ordered Cd0.25Hg0.75S0.5Te0.25Se0.25 in #44, ordered Imm2 structure with 100% unlike-atom pairs by Stillinger-Weber (force field) → volume 27.8 Å³/atom
wurtzite ZnSe in #186 by optB88-vdW → hole mass (harmonic mean over directions) 0.243 m_e; vs measured: ZnSe (phase not stated): hole mass 0.6 m_e (300 K, zincblende and wurtzite not distinguished)
Cr2TaMoC4 in Pmm2 by DFT (r2SCAN) → density of states within about 0.2 eV of the Fermi level 0.478 states/eV per atom
Cr3Fe3Ga2 in #47 by DFT-PBEsol (remark: doubtful) → formation energy 0.01 eV/atom
NiAu4Cu3 in Pmmm by DFT-PBEsol → computed band gap 0.00 eV
Ca2TeSe2 in I4/mmm, on the lattice of Ba2TeSe2 by DFT (LDA) → computed smallest direct gap 0.702 eV
WAlO4 in Cmmm, -0.75% biaxial strain in the (001) plane by SCAN → computed band gap 0.00 eV
Ca6SO2I6 in #162 by HSE06+D3(BJ) → elastic constant C13 11.90 GPa, elastic constant C33 47.29 GPa, elastic constant C44 10.41 GPa, Poisson's ratio (Hill average) 0.289
kesterite-type Cu2HgSnSe4 by hybrid DFT (HSE06) → computed smallest direct gap 0.246 eV; vs measured: Cu2HgSnSe4 (tetragonal, I-42m): band gap 0.17 eV
RaSrCaFeS6 in #216 by DFT-PBEsol → density of states within about 0.2 eV of the Fermi level 0.727 states/eV per atom, spin polarisation near the Fermi level -39.75 %, largest spin moment on one atom 1.958 μB
ZrCo7 in #225 by PET-OMat-S (machine-learned potential) → bulk modulus 161 GPa
C24H16F4I2N2 in #2, -1.2% strain applied along the [010] axis by RS-DDH (remark: doubtful: the cells may differ in a second way, such as a distortion that only some of them made, so their differences needn't come from the stated change) → computed band gap 5.52 eV
Ti6PdSn in R-3 by r2SCAN+D3(BJ) → density of states within about 0.4 eV of the Fermi level 1.101 states/eV per atom
CoNi2Cu2 in P-3m1 by MACE-MPA-0 (machine-learned potential) (remark: without LO-TO splitting) → highest zone-center phonon frequency 259 cm-1
YCr2Ge2 in #139 by PET-OMat-S (machine-learned potential) (remark: without LO-TO splitting) → highest zone-center phonon frequency 293 cm-1
Pt5Zn3 in #65, +1% strain applied along the [001] axis by WC → density of states within about 0.2 eV of the Fermi level 0.533 states/eV per atom
ordered Cs0.5Rb0.5LaO2 in #187, -2% strain applied along the [1-100] axis by DFT (r2SCAN) → onset of strong absorption (10 per μm) 4.655 eV, reflectance at 589 nm 11.18 %, refractive index at 589 nm 2.005, extinction coefficient at 589 nm 0.000, refractive index at 193 nm 2.272, extinction coefficient at 193 nm 0.840
MgLa2Li3Al4 in #115 by r2SCAN+SOC → density of states within about 0.2 eV of the Fermi level 0.719 states/eV per atom
NbPd2Au in #166 by OFR2 → formation energy -0.19 eV/atom
Au8Ba2Bi3As in #6 by DFT-PBEsol → formation energy -0.27 eV/atom
La4GeAsTe2 in #10, (010) biaxial strain, ε = -0.5% by DFT-PBEsol → volume 30.7 Å³/atom
InCu5 in #164 by DFT (r2SCAN) → density 8.788 g/cm³, mean distance to the nearest neighbour 2.542 Å, lattice constant a 2.759 Å, lattice constant c 12.40 Å, mean distance from the In site to its 12 nearest neighbours 2.798 Å
KAgZn2F6 in #123 by PET-MAD-S 1.6 (machine-learned potential) → lowest optical phonon at the zone centre (negative if imaginary) 32.04 cm⁻¹
Ag2AlF5 in #71 by PET-MAD-S 1.6 (machine-learned potential) → shear modulus (Hill average) 22.84 GPa, Young's modulus (Hill average) 62.11 GPa, Poisson's ratio (Hill average) 0.360, longitudinal speed of sound in a polycrystal 4.380 km/s, transverse speed of sound in a polycrystal 2.050 km/s, elastic Debye temperature 293.0 K
LiSb3O4Br2 in Amm2, +1% biaxial strain in the (100) plane by MACE-MPA-0 (machine-learned potential) → volume 18.6 Å³/atom
PF3 in #40, pressure: 2 GPa by SG4 (remark: doubtful) → mean electron effective mass 2.41 m_e
Fe2PtPdNi2 in #123 by DFT-PBEsol → transverse speed of sound in a polycrystal 2.732 km/s, elastic Debye temperature 394.2 K
Ta5Pb2C3 in #166 by PET-OMAD-S (machine-learned potential) → formation energy -0.35 eV/atom
SrVNiAs2 in #119 by MACE-MPA-0 (machine-learned potential) (remark: without LO-TO splitting) → highest zone-center phonon frequency 243 cm-1
MnAlSi in #62 by DFT-PBEsol → elastic Debye temperature 765.2 K
ordered PtS1.25Te0.75 in #6, [100]–[010] shear strain: +4.5% by r2SCAN+rVV10 → density of states within about 0.4 eV of the Fermi level 0.246 states/eV per atom
Ni5Te8 in #12 by DFT (r2SCAN) → density of states within about 0.4 eV of the Fermi level 0.563 states/eV per atom